DFT results

* ordered Ta₀.₅Nb₀.₅Pd₂ in Cmmm, under biaxial strain of +2% in the (001) plane: HSEsol volume 15.8 Å³/atom
* Ti2Rh2Co2ZnAl in Fmm2: MS-B86bl (remark: doubtful: it includes the strain energy of another functional's geometry) energy relative to the P-4m2 order with 100% unlike pairs 61.10 meV/atom
* copper zinc silicon sulfide in Pc, -4.5% (001) biaxial strain, out-of-plane dimension fixed: HSE06 mean distance to the nearest neighbour 2.151 Å, shortest distance from S to its first shell of neighbours 2.093 Å, longest distance from S to its first shell of neighbours 2.297 Å
* C₂₄H₁₂Cl₄N₄O₂S₈ in P-1, at 2 gigapascals: HSE06+D3(BJ) density of states within about 0.4 eV of the Fermi level 0.056 states/eV per atom